Formula; Symmetry; Case; Functional; Remark; Result
amorphous HfO2 with 6.7 OH per nm²; -; intact adsorbed HCHO, coverage 0.84 per nm²; r2SCAN on r2SCAN+rVV10 geometries; "one small patch, and a learned potential made the glass; at best metastable, as a reacted form is lower; a bond of the surface opens"; ΔVL on adsorption with respect to the adsorbate-free substrate -0.39 eV
Ti; P63/mmc; Li on Ti's site; optB86b-vdW on r2SCAN geometries; not checked against measurements; E_sol(Li) vs. bulk Li 0.92 eV
reaction Cu(hfac)2* → Cu(CF3C(O)CC(CF3)O)(hfac)* + H* on Al/Cu-terminated θ-CuAl2(101); -; hfac: hexafluoroacetylacetonate; rev-vdW-DF2; "the surface itself rearranges; the barrier may be far too high, as the path may not begin at the reactant's lowest pose; it probably has a faster way to split"; "carbon-hydrogen distance in the activated complex (bond being broken) 1.59 Å; abs(ν_imag) at the TS, rigid slab 1171 cm-1; total net Bader charge of the adsorbed species in the TS geometry -3.19 e; ΔZPE‡ (forward) -0.21 eV"
grain boundary diffusion of Ge along the Σ5 (310)[001] symmetric tilt grain boundary in fcc Au; -; -; RPBE; the same calculation in r2SCAN missed its lab check; "activation energy for migration of the Ge–vacancy pair on Au sites along [001] 0.45 eV; activation energy for migration of the Ge–vacancy pair on Au sites along [1-30] 0.45 eV; Em of the Ge interstitial/interstitialcy along [001] 0.39 eV; Em of the Ge interstitial/interstitialcy along [1-30] 0.74 eV"